Simulation summary

interstitial-site O at the 86° asymmetric boundary joining (8 -9 1 5) and (4 -3 -1 -15) grain surfaces in Ru (hcp), site ranked 11 of 143 from the most stable by a learned potential, 0.97 solute atoms per nm² by r2SCAN + Landauer transport (remark: this method missed its lab check on pure metals' clean boundaries) => solute-induced increase in specific grain boundary resistance -0.008 fΩ m², specific resistance 0.806 fΩ m², ⟨R⟩ for electrons impinging from the (8 -9 1 5) grain 54.0 %, ⟨R⟩ for electrons impinging from the (4 -3 -1 -15) grain 59.9 %, specific Landauer conductance (per unit area) 0.7064 ×10¹⁵ S/m²
chlorine-containing Σ = 3 (110) twist boundary in body-centred cubic Mo, substituting for Mo, 4.75 solute atoms per nm² by r2SCAN + Landauer transport (remark: this method missed its lab check on pure metals' clean boundaries; may not be converged) => solute-induced increase in specific grain boundary resistance 0.366 fΩ m², specific resistance 1.13 fΩ m², R̄ 56.6 %, specific Landauer conductance (per unit area) 0.5025 ×10¹⁵ S/m²
interstitial F at the Σ3 (111)[1-10] symmetric tilt grain boundary in CsCl-type RuAl, 3.24 solute atoms per nm² by PBEsol + Landauer transport (remark: the same calculation in r2SCAN missed its lab check on pure metals' clean boundaries; may not be converged) => solute-induced increase in specific grain boundary resistance -0.21 fΩ m², specific resistance 1.29 fΩ m², R̄ 64.2 %, specific Landauer conductance (per unit area) 0.4967 ×10¹⁵ S/m²
sulfur at the symmetric [1-10] tilt boundary Σ3 (112) of fcc iridium, substituting for Ir, 5.52 solute atoms per nm² by LAK + Landauer transport (remark: the same calculation in r2SCAN missed its lab check on pure metals' clean boundaries; may not be converged) => solute-induced increase in specific grain boundary resistance 0.241 fΩ m², specific resistance 0.844 fΩ m², R̄ 62.4 %, specific Landauer conductance (per unit area) 0.7393 ×10¹⁵ S/m²
B at the Σ9 (221)[1-10] symmetric tilt grain boundary in fcc Cu, interstitial, 2.61 solute atoms per nm² by PBEsol + Landauer transport (remark: the same calculation in r2SCAN missed its lab check on pure metals' clean boundaries; may not be converged) => solute-induced increase in specific grain boundary resistance 0.007 fΩ m², specific resistance 0.254 fΩ m², R̄ 22.4 %, specific Landauer conductance (per unit area) 0.8842 ×10¹⁵ S/m²
interstitial C at the Σ3 (111)[1-10] symmetric tilt grain boundary in CsCl-type NiAl, 3.52 solute atoms per nm² by LAK + Landauer transport (remark: the same calculation in r2SCAN missed its lab check on pure metals' clean boundaries; may not be converged) => solute-induced increase in specific grain boundary resistance 0.105 fΩ m², specific resistance 0.823 fΩ m², R̄ 47.0 %, specific Landauer conductance (per unit area) 0.5712 ×10¹⁵ S/m²
MnP-type NiSi (110) twin boundary with Mo in place of Si, 1.47 solute atoms per nm² by r2SCAN + Landauer transport (remark: this method missed its lab check on pure metals' clean boundaries; may not be converged) => solute-induced increase in specific grain boundary resistance 0.5 fΩ m², specific resistance 1.67 fΩ m², R̄ 50.3 %, specific Landauer conductance (per unit area) 0.3007 ×10¹⁵ S/m²
N at the Σ11 STGB (boundary plane (113), tilt axis [1-10]) in fcc Rh, interstitial, 8.35 solute atoms per nm² by PBEsol + Landauer transport (remark: the same calculation in r2SCAN missed its lab check on pure metals' clean boundaries; may not be converged) => solute-induced increase in specific grain boundary resistance 0.314 fΩ m², specific resistance 0.515 fΩ m², R̄ 54.7 %, specific Landauer conductance (per unit area) 1.061 ×10¹⁵ S/m²
fluorine incorporated interstitially at the boundary between (011) twins in the C54 phase of TiSi2, 3.53 solute atoms per nm², with a the shortest axis and c the longest by PBEsol + Landauer transport (remark: the same calculation in r2SCAN missed its lab check on pure metals' clean boundaries) => solute-induced increase in specific grain boundary resistance 1.29 fΩ m², specific resistance 2.07 fΩ m², R̄ 55.9 %, specific Landauer conductance (per unit area) 0.2700 ×10¹⁵ S/m²
Al substituting for Cu at the asymmetric 37° grain boundary (-4 -3 5)/(-1 0 1) in θ-CuAl2, lowest arrangement found, 1.73 antisite atoms per nm² by PBEsol + Landauer transport (remark: the same calculation in r2SCAN missed its lab check on pure metals' clean boundaries; includes any change in the boundary's own structure) => solute-induced increase in specific grain boundary resistance -0.041 fΩ m²